r2SCAN+rVV10 run on ordered In0.2Ga0.8Sb (space group I-4, tetragonal), Hg atom occupying a Ga lattice site (Hg_Ga), 1 in 12 (remark: doubtful: it includes the strain energy of another functional's geometry) finished: energy of substitution = 1.04 eV